First-principles data

B1 CsBr(001) surface, 10.8 Å film | HSE06 | calculated band gap: 5.31 eV [experiment: bulk CsBr (CsCl type, Pm-3m): band gap = 7.3 eV (mostly low-temperature values)]